r²SCAN predicts that Cu9In11Se20 (copper indium selenide) (I-4) has a r2SCAN gap without the coupling of 0.16 eV.

r²SCAN predicts that Sr4CrN4 (strontium chromium nitride) (Pnma) has a r2SCAN gap without the coupling of 1.26 eV.

r²SCAN gives BN (boron nitride) (P63/mmc) a r2SCAN gap without the coupling of 4.02 eV. In the lab, BN (P63/mmc) shows a band gap of 5.96 eV (hexagonal, indirect).

r²SCAN gives AgBiS2 (R-3m) a r2SCAN gap without the coupling of 1.54 eV. As measured, AgBiS2 (cubic distorted rocksalt, Fm-3m) has an optical gap of 0.9 eV (bulk).

r²SCAN gives GaNaSi2O6 clinopyroxene a r2SCAN gap without the coupling of 5.32 eV.

r²SCAN gives Na5PS4Cl2 (Amm2) a r2SCAN gap without the coupling of 3.13 eV.

r²SCAN gives HgFr2Po2 (C2/m) a r2SCAN gap without the coupling of 1.25 eV.

r²SCAN predicts that ZnLiNaP2O7 (C2221) has a r2SCAN gap without the coupling of 5.11 eV.

r²SCAN gives the Nb-Rh-Cu-Ga compound NbRhCuGa (F-43m) a r2SCAN gap without the coupling of 0.18 eV.

r²SCAN predicts that KTl2Zn2F7 (potassium thallium zinc fluoride) (I4/mmm) has a r2SCAN gap without the coupling of 4.33 eV.

r²SCAN gives AgAuCl2 (silver gold chloride) (C2/m) a r2SCAN gap without the coupling of 2.41 eV.

r²SCAN predicts that Al4SnSe7 (aluminum tin selenide) (Pc) has a r2SCAN gap without the coupling of 2.85 eV.

r²SCAN predicts that the Mg-Hf-Ni-Bi compound MgHfNi2Bi2 (I-42d) has a r2SCAN gap without the coupling of 0.19 eV.

r²SCAN predicts that FrCuH4 (francium copper hydride) (C2/m) has a r2SCAN gap without the coupling of 1.86 eV.

r²SCAN gives SnMg2SiP4 (I-4) a r2SCAN gap without the coupling of 1.97 eV.

r²SCAN predicts that BaScTe3 (C2/m) has a r2SCAN gap without the coupling of 1.09 eV.

r²SCAN gives Cs3Sr2PaS6 (cesium strontium protactinium sulfide) (C2/m) a r2SCAN gap without the coupling of 2.39 eV.

r²SCAN predicts that Sn2Mg2AsP3 (C2) has a r2SCAN gap without the coupling of 1.60 eV.

r²SCAN gives RbKGa2F8 (rubidium potassium gallium fluoride) (I-4) a r2SCAN gap without the coupling of 6.71 eV.

r²SCAN predicts that K2CeCdO4 (potassium cerium cadmium oxide) (P2/m) has a r2SCAN gap without the coupling of 2.25 eV.

r²SCAN predicts that K3TcO4 (potassium technetium oxide) (Pmn21) has a r2SCAN gap without the coupling of 1.21 eV.

r²SCAN gives AgTaWO6 (silver tantalum tungsten oxide) (R3) a r2SCAN gap without the coupling of 2.13 eV.

r²SCAN gives Nowotny–Juza MgLiAs a r2SCAN gap without the coupling of 1.77 eV.

r²SCAN predicts that GaSbS3 (Pnma) has a r2SCAN gap without the coupling of 1.68 eV.